tetragonal SrPtGe₂Si (I4mm) was studied in r2SCAN, where its mean atomic volume equals 19.8 A^3/atom.
Within r2SCAN, triclinic NaGdP₂S₆ (P-1) is found to have a mean atomic volume of 23.0 A^3/atom.
tetragonal Sr₂Ir₃ZnSb₄ (P-4m2) was studied in r2SCAN, where its mean atomic volume equals 22.7 A^3/atom.
cubic Ba₂MnPoO₆ (Fm-3m) was studied in r²SCAN+U, where its mean atomic volume equals 14.2 A^3/atom.
monoclinic C₁₂H₁₃N₅O₅ (P2₁) was studied in r²SCAN+rVV10, where its mean atomic volume equals 8.9 A^3/atom.
Within r²SCAN+U+rVV10, trigonal Cs₃RbMn₂Cl₉ (P-3m1) is found to have a mean atomic volume of 30.1 A^3/atom.
tetragonal WPtCu (P4/nmm) was studied in r2SCAN, where its mean atomic volume equals 14.2 A^3/atom.
Y4SiBiSe2 (P2/m) was studied in r²SCAN+rVV10, where its mean atomic volume equals 26.1 A^3/atom.